DFT results

- CdYAsSe (R3m, #160): vdW-DF-cx hole mass (harmonic mean over directions) 1.416 m_e, shear modulus (Hill average) 6.78 GPa, Young's modulus (Hill average) 19.41 GPa, elastic constant C11 57.19 GPa, elastic constant C12 39.76 GPa
- LaAs2O4Br (P4/mmm, #123): HLE17 (remark: doubtful) hole mass (harmonic mean over directions) 1.121 m_e
- KAuCdS2 (P2/c, #13): LDA hole mass (harmonic mean over directions) 0.819 m_e
- Ac4N2O2BrCl (Cm, #8): SG4 (remark: doubtful) hole mass (harmonic mean over directions) 3.119 m_e
- Ga2Y3N5 (R3m, #160): PBEsol hole mass (harmonic mean over directions) 4.164 m_e
- Na2CdSnTe4 (I-4, #82): LDA hole mass (harmonic mean over directions) 0.360 m_e
- K2ScF5 (P4/mmm): SG4 (remark: doubtful) hole mass (harmonic mean over directions) 4.616 m_e
- Hg2SiTe4 (I-42m, #121): LDA hole mass (harmonic mean over directions) 0.175 m_e, shear modulus (Hill average) 13.64 GPa, Young's modulus (Hill average) 35.60 GPa, elastic constant C11 47.31 GPa, elastic constant C12 17.48 GPa
- Li4Sn2Se3STe2 (P1, #1): PBEsol hole mass (harmonic mean over directions) 0.582 m_e, shear modulus (Hill average) 10.07 GPa, Young's modulus (Hill average) 26.75 GPa, Poisson's ratio (Hill average) 0.329, longitudinal speed of sound in a polycrystal 3.098 km/s
- Sc2SSe2 (R-3m, #166): LDA hole mass (harmonic mean over directions) 0.609 m_e, shear modulus (Hill average) 26.01 GPa, Young's modulus (Hill average) 64.57 GPa, elastic constant C11 121.6 GPa, elastic constant C12 28.16 GPa
- Ba4SbTe2Cl (I4/mmm): PBEsol hole mass (harmonic mean over directions) 0.308 m_e, shear modulus (Hill average) 16.61 GPa, Young's modulus (Hill average) 41.81 GPa, elastic constant C11 76.13 GPa, elastic constant C12 8.05 GPa
- PoGa2Te4 (I4/m, #87): r²SCAN (remark: doubtful) hole mass (harmonic mean over directions) 1.053 m_e
- Cu2MgSiS4 (Pc, #7): PBEsol (remark: doubtful) hole mass (harmonic mean over directions) 0.798 m_e
- Au2HgSiS2Se2 (C2, #5): r²SCAN (remark: doubtful) hole mass (harmonic mean over directions) 1.209 m_e
- BaMo2O4 (Imma, #74): WC (remark: doubtful) hole mass (harmonic mean over directions) 1.658 m_e
- Ba2Zn2Sb2O (P63/mmc, #194): PBEsol hole mass (harmonic mean over directions) 0.104 m_e, shear modulus (Hill average) 33.06 GPa, Young's modulus (Hill average) 81.63 GPa, elastic constant C11 99.33 GPa, elastic constant C12 40.71 GPa
- SrTlO6I (P312, #149): r²SCAN (remark: doubtful) hole mass (harmonic mean over directions) 5.727 m_e
- Cd2Be2STe3 (P3m1, #156): r²SCAN+SOC hole mass (harmonic mean over directions) 0.277 m_e
- RbLi2H3 (Immm, #71): PBEsol hole mass (harmonic mean over directions) 0.443 m_e, shear modulus (Hill average) 17.88 GPa, Young's modulus (Hill average) 43.19 GPa, Poisson's ratio (Hill average) 0.208
- Y2TaNbO8 (P2, #3): r²SCAN hole mass (harmonic mean over directions) 1.812 m_e, highest zone-centre vibration of the computed cell 811.0 cm⁻¹, energy of mixing from YTaO4 and YNbO4 in the P2/c structure 0.324 meV/atom
- KLaO2 (P63/mmc, #194): r²SCAN+D4 (remark: doubtful) hole mass (harmonic mean over directions) 1.800 m_e
- Mg2CdZn2S5 (I-4m2, #119): r²SCAN+D4 hole mass (harmonic mean over directions) 0.587 m_e
- HgZn3Te2S2 (Cm): AM05 (remark: doubtful: the gap is so narrow that the bands may be inverted) hole mass (harmonic mean over directions) 0.188 m_e
- ordered Zn0.6Hg0.4Te (R3m, #160): PBEsol+D3(BJ) (remark: doubtful: the gap is so narrow that the bands may be inverted) hole mass (harmonic mean over directions) 0.065 m_e
- CaAs2N4 (Cc, #9): r²SCAN (remark: doubtful) hole mass (harmonic mean over directions) 1.277 m_e
- PtBr3I (C2/m): HSE06+D3(BJ) hole mass (harmonic mean over directions) 0.699 m_e
- rock-salt NaBr (Fm-3m): r²SCAN hole mass (harmonic mean over directions) 1.041 m_e
- Cs2TeO4 (I-42m, #121): SCAN+rVV10 (remark: doubtful) hole mass (harmonic mean over directions) 7.625 m_e
- Zr3GeO8 (P-43m): mBJ (remark: doubtful) hole mass (harmonic mean over directions) 3.479 m_e
- Hg3PbS4 (P-43m, #215): TPSS hole mass (harmonic mean over directions) 1.454 m_e
- AgBO2 (I-42d, #122): rSCAN (remark: doubtful) hole mass (harmonic mean over directions) 2.310 m_e
- Bi4Se4IBr3 (Cm, #8): HSE06+D3(BJ) hole mass (harmonic mean over directions) 1.834 m_e, shear modulus (Hill average) 12.18 GPa, Young's modulus (Hill average) 31.38 GPa, highest zone-centre vibration of the computed cell 188.0 cm⁻¹, energy of mixing from BiSeI and BiSeBr in the P21/m structure 1.704 meV/atom, Poisson's ratio (Hill average) 0.289